First-principles data

At the HSE06 level, the point defect Ir_Ga in Ga1 N1 (total magnetization (μB): 2 for q = 0, 3 for q = -1) (remark: such values missed their lab check) shows a spectral width of the emission at T = 0 K (h⁺ capture, initial q = -1) of 0.38 eV.

According to DLPNO-CCSD(T)/CBS//B3LYP-D4 plus ωB97M-V/SMD solvation, the reaction H₃PO₄ + Ge(OH)₃(OGe(OH)₃) → P(O)(OH)₂(OGe(OH)₃) + Ge(OH)₄ in water (undissociated species, c = 1 mol/L, pure H2O as implicit solvent only) (remark: checked against only a few measurements) has a Gibbs free energy of reaction at 25 °C of -0.3 kJ mol⁻¹.

According to r2SCAN+rVV10, polar orthorhombic (Pca21) ZrO2 with Nb on 3.12% of the cation sites and N on 1.56% of the anion sites (stress-free, one quasi-random Zr31NbO63N cell, single domain, axis 1 the long one and 3 along the polarization as counted from fluorite) has a frozen-ion piezoelectric constant e33 of 0.66 C/m2, an e33^int of -2.31 C/m2 and an elastic constant C33 without internal-strain relaxation of 426 GPa.

According to ωB97X-D3(BJ), gaseous VO(OMe)2⁺ (singlet, cation of: dimethoxooxovanadium) has a zero-point energy correction of 2.412 eV.